Computed values

Formula & System & Method & Remark & Core-level Si 2p3/2 binding-energy shift (relative to Si bonded to C and 3 Cl in gaseous Si(nPr)Cl3) [eV] \\
\hline
amorphous SiO2 with 4.1 OH per nm² & Si atom (in Cl3Si; bonded to 3 Cl, and to O of the surface) of the adsorbed product of the step O-H* + Si(nPr)Cl3 → O-SiCl3* + C3H8, coverage 0.69 per nm² & HSE06 ΔSCF on r²SCAN+rVV10 geometries & not checked against measurements; one small patch, and a learned potential made the glass; the surface is metastable, as it has a lower form; the product may have lower forms & 0.69 \\